DFT-LDA predicts that P substituting for Se (site 2 of 2) in Zn2SeTe in Pmm2 (1 in 6) (remark: doubtful: it includes the strain energy of another functional's geometry) has an energy of substitution of 1.69 eV.
optB86b-vdW predicts that manganese on the niobium site (Mn_Nb) (6-fold site) in V2Nb2C3 in R3m (1 in 8) (remark: doubtful: it includes the strain energy of another functional's geometry) has an energy of substitution of 1.90 eV.
r2SCAN meta-GGA gives carbon on the nitrogen site (C_N) in IrSr3N3 in P63/m (1 in 12) an energy of substitution of 1.36 eV.
r2SCAN+SOC gives indium on the tin site (In_Sn) in SnCoMg2 in P63/mmc (1 in 8) (remark: doubtful: it includes the strain energy of another functional's geometry) an energy of substitution of 0.55 eV.
mBEEF gives cadmium on the copper site (Cd_Cu) in CuCaAs in P31m (1 in 9) (remark: doubtful: it includes the strain energy of another functional's geometry) an energy of substitution of 0.53 eV.
MACE-MPA-0 (machine-learned potential) gives manganese on the hafnium site (Mn_Hf) in Cu2Hf in I4/mmm (1 in 9) an energy of substitution of 0.92 eV.
r2SCAN+rVV10 predicts that germanium on the indium site (Ge_In) (next to 8 In and 4 Y) in In6ScY in P4/mmm (1 in 24) has an energy of substitution of 0.15 eV.
optPBE-vdW predicts that selenium on the antimony site (Se_Sb) (site 1 of 3) in Ga7As4Sb3 in P1 (1 in 6) (remark: doubtful: it includes the strain energy of another functional's geometry) has an energy of substitution of -0.43 eV.